crystal, space group, functional, bulk modulus [GPa]
Y3IrO, Cmcm, DFT (r2SCAN), 103
Ti3C2Bi, P6_3/mmc, DFT (r2SCAN), 144
Sc3BO6, Pnma, DFT (r2SCAN), 177
ordered Mg0.2Cd0.8Te, R3m, r²SCAN+rVV10, 42